Computed values

Within LDA, PbSnSTe (Pmm2) (+3% biaxial strain in the (001) plane) (remark: doubtful: the gap is so narrow that the bands may be crossed or inverted) is found to have a computed smallest direct gap of 0.039 eV.